NiCo2Ti(110) surface in P4/mmm by r²SCAN -> surface energy per unit area 2.76 J/m^2
Ti16N17(310) surface in I4/m by r2SCAN+rVV10 -> surface energy per unit area 2.00 J/m^2
NaAlO2 in Cm, (010) surface by r²SCAN -> surface energy per unit area 1.20 J/m^2
Nb2C in P-3m1, (01-12) surface by r2SCAN+rVV10 -> surface energy per unit area 3.00 J/m^2
CsGaTiO4 in Pna21, (100) surface by r²SCAN -> surface energy per unit area 0.48 J/m^2
TaSc2N3(010) surface in Pnma by r²SCAN -> surface energy per unit area 1.40 J/m^2
Zr2SrN3(01-12) surface in P-3m1 by GGA-PBEsol -> surface energy per unit area 1.11 J/m^2
Ir2Rh5Ta4Hf2Sb7(30-1) surface in C2 by r²SCAN (remark: may be polar) -> surface energy per unit area 1.74 J/m^2
La3AsSe3 in R3c, (41-50) surface by r2SCAN+rVV10 -> surface energy per unit area 0.95 J/m^2
Sn4Ni5Zr4(221) surface in P-43m by r²SCAN -> surface energy per unit area 1.89 J/m^2
ordered W0.875Mo0.125(0001) surface in R-3m by r²SCAN -> surface energy per unit area 3.71 J/m^2
Fe13Ir3 in P4/mmm, (110) surface by r²SCAN -> surface energy per unit area 2.54 J/m^2
ordered Ga0.5Al1.5O3(12-1) surface in P2_1 by r²SCAN -> surface energy per unit area 1.73 J/m^2
AgLaSb2(111) surface in P4/nmm by r2SCAN+rVV10 -> surface energy per unit area 0.98 J/m^2
La2Li3As3(11-21) surface in P6_3/mcm by r2SCAN+rVV10 -> surface energy per unit area 0.69 J/m^2
V4Mn3Ni3O16(01-12) surface in R32 by r2SCAN+U -> surface energy per unit area 1.06 J/m^2
V7Mn6Fe2 in I4/mmm, (001) surface by r²SCAN -> surface energy per unit area 2.81 J/m^2
AgAc2LiO4(102) surface in P-1 by r²SCAN -> surface energy per unit area 0.72 J/m^2
Mg6Y6N4Se7Br2F2(132) surface in C2/m by r²SCAN -> surface energy per unit area 0.62 J/m^2
CaY3CuAu3Si4 in P-6m2, (30-31) surface by r²SCAN -> surface energy per unit area 1.25 J/m^2
modified-fluorite RuO2(221) surface by r²SCAN -> surface energy per unit area 1.71 J/m^2
TiNb3Re2B4 in Pmm2, (012) surface by r²SCAN -> surface energy per unit area 3.04 J/m^2
InMg2AgS4(110) surface in I-42m by r2SCAN+rVV10 -> surface energy per unit area 0.69 J/m^2
SrLa3Cr2Ru2O12 in Pmc21, (001) surface by r²SCAN -> surface energy per unit area 1.45 J/m^2